formula & case & method & remark & mean Ti Born charge Z* parallel to a [e] & mean Born charge of titanium in the b direction [e] & mean titanium Born dynamical charge along c [e] & mean O Born charge Z* parallel to a [e] & mean Born charge of oxygen in the b direction [e] & mean oxygen Born dynamical charge along c [e] \\
\hline
perovskite BaTiO3 with 3 Zr for Ti in 8 formula units & one quasi-random cell, stress-free, space group Cm, pseudocubic axes a ≤ b ≤ c & PBEsol on r2SCAN+rVV10 geometries & not checked against measurements & 6.01 & 5.58 & 5.58 & -2.99 & -2.89 & -2.89 \\